DFT results

- SnGeN2 (Ima2), -3% biaxial strain in the (010) plane: PET-OMat-S (machine-learned potential) atomic volume 14 A^3/atom
- AlIn3P2As2 (R3m): DFT-PBE atomic volume 26 A^3/atom
- intermetallic GaCu (P3m1): DFT-PBE atomic volume 15 A^3/atom
- intermetallic Mn2IrPd (C2/m), +2% biaxial strain in the (001) plane, other dimensions held: DFT-PBEsol theoretical energy gap 0.0 eV
- MgZn4O5 (I-4m2), +3% biaxial strain in the (110) plane: DFT-PBEsol atomic volume 12 A^3/atom
- intermetallic NiAuIn2 (P2/m), -0.75% biaxial strain in the (100) plane: DFT-PBE mean density of states in a window of roughly ±0.4 eV centred on EF 0.383 states/eV per atom, average of the two in-plane principal stresses (tension taken as positive) -0.830 GPa
- AgLiClBr (P4/mmm): PBE+D3 theoretical minimum direct band gap 3.331 eV
- SiGe5N8 (Pm), -0.75% biaxial strain in the (010) plane: BLYP theoretical minimum direct band gap 2.800 eV